Simulation summary

YThP2 (R-3m)
functional: PBEsol, quasi-harmonic to first order
average linear thermal expansion coefficient at 300 K (PBEsol): 7.5 10⁻⁶/K
PBEsol mean coefficient of linear thermal expansion (CLTE) between 300 and 1000 K: 8.0 10⁻⁶/K
average Grüneisen parameter at 300 K (PBEsol): 1.40

DyMgCu$_{4}$ (F$\bar{4}$3m)
functional: PBEsol, quasi-harmonic to first order
average linear thermal expansion coefficient at 300 K (PBEsol): 14.7 10⁻⁶/K
PBEsol mean coefficient of linear thermal expansion (CLTE) between 300 and 1000 K: 15.3 10⁻⁶/K
average Grüneisen parameter at 300 K (PBEsol): 1.75
PBEsol temperature derivative of pressure at constant volume at 300 K: 4.63 MPa/K

K$_{4}$BaP$_{2}$ (R3m)
functional: PBEsol, quasi-harmonic to first order
average linear thermal expansion coefficient at 300 K (PBEsol): 31.2 10⁻⁶/K
average Grüneisen parameter at 300 K (PBEsol): 1.51
PBEsol temperature derivative of pressure at constant volume at 300 K: 1.83 MPa/K

LaNiSb (P6$_{3}$/mmc)
functional: PBEsol, quasi-harmonic to first order
average linear thermal expansion coefficient at 300 K (PBEsol): 10.2 10⁻⁶/K
PBEsol mean coefficient of linear thermal expansion (CLTE) between 300 and 1000 K: 10.8 10⁻⁶/K
average Grüneisen parameter at 300 K (PBEsol): 1.49
PBEsol temperature derivative of pressure at constant volume at 300 K: 2.63 MPa/K